Task: estimate the r2SCAN result for the (0001) surface of ScCuSb in P-6m2.
Answer: workfunction 2.3 eV